Simulation summary

r2SCAN predicts that LiTiW₃Si₈N₁₆ in R3m, no. 160 has a net spin moment of 0.0 μB per atom.
r2SCAN gives YThO₃I in P-3m1, no. 164 a mean atomic volume of 20 Å3/atom.
DD-r2SCANH with spin-orbit coupling gives Zn₂InAsSe₂ in Imm2, no. 44 a calculated VBM–CBM gap of 1.6 eV.
derived from HSE06, and from the study of self-trapping (r2SCAN+rVV10, with the carrier's self-interaction removed) gives RbSbO₃ in Pn-3, no. 201 a calculated band-gap energy reduced by the depth of the small hole polaron level of 1.60 eV.
r2SCAN gives Mg₉In₁₄GeS₃₂ in P1, no. 1 a shear modulus G of 27 GPa and a Young modulus of 72 GPa.
PBEsol gives a (111) slab of Ti₂ReAl in Fm-3m, no. 225 a surface energy per unit area of 2.5 J m⁻².
r2SCAN+rVV10 predicts that Sc₅Te₆ in C2/m, no. 12 has a calculated VBM–CBM gap of 0.0 eV.
r2SCAN gives FeSi₁₅H₁₄ in P1, no. 1 a net spin moment of 0.0 μB per atom.